Computed values

At the r2SCAN meta-GGA level, Ti6CP2 (space group P-62m) shows a plasma frequency of 1.88 eV, a vF,rms of 2.16 ×10⁵ m/s, an electrical resistivity times electron MFP of 33.3 ×10⁻¹⁶ Ω m², an ωp,min of 1.76 eV, a maximum Drude plasma frequency of 2.10 eV and a product of bulk resistivity and mean free path (ρ0λ) along the optimal axis of 28.7 ×10⁻¹⁶ Ω m².